HSE06 on r²SCAN geometries predicts that an O atom (bonded to 1 Ga and 2 Zn; 2.96 Å from the defect) at interstitial H (charge -1; as H on metal; nearest metals Zn at 1.7 Å, Zn at 2.0 Å, Zn at 2.4 Å, Zn at 2.5 Å and Zn at 2.9 Å) in amorphous Ga-Zn-O with Ga:Zn = 1:5 (remark: such values missed their lab check; a learned potential made the glass; usually not the lowest form at this charge) has a ¹⁷O QCC (C_Q) of 5.35 MHz.